Calculated properties

formula & symmetry & system & functional & remark & result \\
\hline
(001)-oriented tetragonal CaMg$_4$Au$_2$ surface & P4$_2$/mnm & 11.1 Å film & vdW-DF-cx & doubtful & DOS near E$_F$ (about ±0.2 eV) 0.454 states/eV per atom \\
orthorhombic Y$_2$IrNi & Amm2 & - & MACE-MPA-0 (machine-learned potential) & - & average volume per atom 21.3 Å3/atom \\